DFT results

[hybrid DFT (HSE06)] LaYBi2 (R-3m, #166), -0.5% isotropic strain within the (10-10) plane: theoretical band gap = 0.00 eV
[DFT (r2SCAN)] Mg2SiO4 (P-3m1), +2.4% uniaxial strain along [1-100]: theoretical smallest direct gap = 5.550 eV [observed: unstrained Mg2SiO4 (forsterite, Pnma): band gap = 8.7 eV (300 K, normal-incidence specular reflectance)]